With HISS, we obtain for AlNi2Nb (P4/mmm) a calculated energy gap of 0.00 eV. Experimentally, AlNi2Nb (Heusler, Fm-3m) has a band gap of 0 eV (a metal, no gap). With DFT-PBEsol, we obtain for Tl3Ta5 (Cmmm) an electronic density of states near the Fermi level (within about 0.4 eV) of 0.579 states/eV per atom. Calculations on a (001) slab of Al2CoY (Cmcm) (3.5 Å film) with WC (remark: doubtful) yield an electronic density of states near the Fermi level (within about 0.2 eV) of 0.982 states/eV per atom. Calculations on CuCo (R3m) with DFT (LDA) (remark: doubtful: it includes the strain energy of another functional's geometry) yield an E_form of 0.11 eV/atom.